Calculated properties

Sc3BPb [Pm-3m] by DFT (r2SCAN) => minimum optical phonon frequency ω_min at the Γ point (imaginary modes negative) 108.4 cm^-1
SnGePb4 [P3m1], at 1.5 GPa by MACE-MPA-0 (machine-learned potential) => volume per atom 36.0 Å3/atom
Al4NAs3 [R3m] by DFT-PBE => volume per atom 20.1 Å3/atom
CoBC [P-6m2] by DFT-PBEsol => total magnetic moment per atom 0.55 μ_B/atom